Computed values

r2SCAN+rVV10 predicts that 3R-molybdenum(IV) telluride (#160) (+3% biaxial strain in (0001), no Poisson relaxation) has a strain energy of 21.46 meV atom⁻¹ and an average in-plane normal stress (+ tensile, − compressive) of 4.302 GPa.
PBEsol predicts that AuAgCu2 (#123) has an elastic stiffness coefficient c13 of 145.7 GPa, an elastic stiffness coefficient c33 of 168.2 GPa, an elastic stiffness coefficient c44 of 76.76 GPa, an orientationally averaged unscreened plasma frequency of 7.827 eV, an intraband plasma energy for polarisation parallel to the basal plane of 7.804 eV and a bare c-axis plasma frequency ωp,c of 7.875 eV.
LDA+U predicts that Co4P4SeS3 (#146) has a volume of 12.8 A^3/atom.
PET-OMat-S+D3(BJ) (machine-learned potential) gives WMoSe2S2 (P1) a volume of 18.7 A^3/atom.
PBEsol predicts that TaNb2MoCo2 (Fmm2) has an enthalpy of formation of -0.18 eV/atom.
MS0 predicts that InCl2Br (#12) (remark: doubtful: it includes the strain energy of another functional's geometry) has an enthalpy of formation of -1.12 eV/atom.
optB86b-vdW gives ordered Sr0.5Ca0.5Cl (#166) a DOS within ~0.2 eV of EF of 0.428 states/eV per atom and an average vF of 2.626 10⁵ m/s.
HSE06 predicts that BeZn4S4Te (R3m) (-2.4% uniaxial strain along [11-20]) (remark: without LO-TO splitting) has a highest-frequency Γ mode without LO–TO splitting of 602 1/cm.
SevenNet-0 (machine-learned potential) predicts that V8Ni3Pd (#12) has a volume of 13.1 A^3/atom.
HSE06 predicts that Ga2Al2PSb3 (#156) has a computed direct gap Eg,dir of 0.510 eV and a harmonic average of the effective mass of holes over crystal directions of 0.176 mₑ.
r2SCAN gives RbMgAgTe2 (#119) (uniaxially strained by +0.5% along [001]) a static relative permittivity of 10.4.
AFQMC predicts that CsSbS2 (#160) has a crystal binding energy relative to isolated atoms of 3.151 eV/atom.
LDA gives Na2HgSiS2Se2 (#42) an electron effective mass of 0.19 mₑ.
PBEsol predicts that ZrVGe (I4/mmm) (remark: without LO-TO splitting) has a highest-frequency Γ mode without LO–TO splitting of 289 1/cm.
r2SCAN gives Nb2CoNi3Si4 (#21) an enthalpy of formation of -0.58 eV/atom.
r2SCAN predicts that FrGaTe2 (#194) has a volume of 35.4 A^3/atom.